First-principles data

PBEsol ΔSCF on r2SCAN+rVV10 geometries predicts that a Si atom (bonded to H and 3 N) of intact adsorbed SiH(NMe2)3 on unpassivated silicon (100) in the p(2×2) tilted-dimer structure (coverage 0.85 per nm²) (remark: its lab check passed, but had no case like this; at best metastable, as a reacted form is lower) has a core-level Si 2p3/2 binding energy (from the vacuum level of the adsorbate-free surface, calibrated to one measured line) of 107.79 eV and a core-level Si 2p3/2 binding-energy shift (relative to the substrate's own line) of 3.45 eV.